Computed values

crystal; symmetry; method; average QTAIM charge of Ba [e]; average QTAIM charge of Ni [e]; average QTAIM charge of Sn [e]
BaNiSn2; R-3m; r2SCAN meta-GGA; 1.19; -0.51; -0.34